With G₀W₀@r2SCAN (with r2SCAN's spin-orbit coupling added), we obtain for hexagonal Ba3RhC3N3 in #176 a calculated smallest direct gap from G0W0 with spin-orbit coupling of 1.88 eV and a calculated energy difference between the lowest direct and fundamental quasiparticle gaps (G₀W₀ including spin–orbit coupling) of 0.58 eV.

Calculations on tetragonal Nb2SrSb2O9 in #139 with G₀W₀@r2SCAN (with r2SCAN's spin-orbit coupling added) yield a calculated smallest direct gap from G0W0 with spin-orbit coupling of 3.26 eV and a calculated energy difference between the lowest direct and fundamental quasiparticle gaps (G₀W₀ including spin–orbit coupling) of 0.44 eV.

Calculations on trigonal TiYSbO6 in #149 with G₀W₀@r2SCAN (with r2SCAN's spin-orbit coupling added) yield a calculated smallest direct gap from G0W0 with spin-orbit coupling of 5.34 eV and a calculated energy difference between the lowest direct and fundamental quasiparticle gaps (G₀W₀ including spin–orbit coupling) of 0.16 eV.

Calculations on tetragonal AlGaCdSe4 in #82 with G₀W₀@r2SCAN (with r2SCAN's spin-orbit coupling added) yield a calculated smallest direct gap from G0W0 with spin-orbit coupling of 2.95 eV and a calculated energy difference between the lowest direct and fundamental quasiparticle gaps (G₀W₀ including spin–orbit coupling) of 0.00 eV.

With G₀W₀@r2SCAN (with r2SCAN's spin-orbit coupling added), we obtain for tetragonal ZrBaN2 in #129 a calculated smallest direct gap from G0W0 with spin-orbit coupling of 2.17 eV and a calculated energy difference between the lowest direct and fundamental quasiparticle gaps (G₀W₀ including spin–orbit coupling) of 0.00 eV.

Calculations on wolframite-type ScTaO4 in P2/c with G₀W₀@r2SCAN (with r2SCAN's spin-orbit coupling added) yield a calculated smallest direct gap from G0W0 with spin-orbit coupling of 6.35 eV and a calculated energy difference between the lowest direct and fundamental quasiparticle gaps (G₀W₀ including spin–orbit coupling) of 0.00 eV.

With G₀W₀@r2SCAN (with r2SCAN's spin-orbit coupling added), we obtain for orthorhombic lutetium(III) telluride in #70 a calculated smallest direct gap from G0W0 with spin-orbit coupling of 1.40 eV and a calculated energy difference between the lowest direct and fundamental quasiparticle gaps (G₀W₀ including spin–orbit coupling) of 0.00 eV.

With G₀W₀@r2SCAN (with r2SCAN's spin-orbit coupling added), we obtain for monoclinic gallium(III) telluride in #9 a calculated smallest direct gap from G0W0 with spin-orbit coupling of 1.57 eV and a calculated energy difference between the lowest direct and fundamental quasiparticle gaps (G₀W₀ including spin–orbit coupling) of 0.14 eV.

With G₀W₀@r2SCAN (with r2SCAN's spin-orbit coupling added), we obtain for LaGaO3 in Pm-3m a calculated smallest direct gap from G0W0 with spin-orbit coupling of 5.34 eV and a calculated energy difference between the lowest direct and fundamental quasiparticle gaps (G₀W₀ including spin–orbit coupling) of 0.30 eV.

Calculations on YWB4 in Pbam with G₀W₀@r2SCAN (with r2SCAN's spin-orbit coupling added) yield a calculated smallest direct gap from G0W0 with spin-orbit coupling of 0.53 eV and a calculated energy difference between the lowest direct and fundamental quasiparticle gaps (G₀W₀ including spin–orbit coupling) of 0.14 eV.

Calculations on orthorhombic GaSbSe3 in #62 with G₀W₀@r2SCAN (with r2SCAN's spin-orbit coupling added) yield a calculated smallest direct gap from G0W0 with spin-orbit coupling of 1.78 eV and a calculated energy difference between the lowest direct and fundamental quasiparticle gaps (G₀W₀ including spin–orbit coupling) of 0.26 eV.

Calculations on triclinic TcMo2Se3I in #2 with G₀W₀@r2SCAN (with r2SCAN's spin-orbit coupling added) yield a calculated smallest direct gap from G0W0 with spin-orbit coupling of 1.47 eV and a calculated energy difference between the lowest direct and fundamental quasiparticle gaps (G₀W₀ including spin–orbit coupling) of 0.16 eV.